First-principles data

Mg2Zn3S4Se (Cm), (010) surface, 7.8 Å film by OFR2 → ionization potential 6.1 eV
Al3N2As (No. 156) by hybrid DFT (HSE06) → near-Fermi-level density of states (DOS, window half-width ≈ 0.4 eV) 0.067 states/eV per atom
InGaBAs3 (No. 44), cadmium replacing indium (CdIn), 1-in-5 replacement by hybrid DFT (HSE06) → ΔE_sub 0.6 eV
Mg2Pd3As2 (No. 12), neutral palladium-on-magnesium antisite defect (PdMg), simulation box of 28 atoms by DFT (r2SCAN) → near-Fermi-level density of states (DOS, window half-width ≈ 0.4 eV) 0.374 states/eV per atom